Simulation summary

[WC] WMoBa2O8 [I-4, tetragonal] (remark: doubtful: it includes the strain energy of another functional's geometry): mixing energy relative to BaWO4 and BaMoO4 in the I41/a structure = 0.164 meV per atom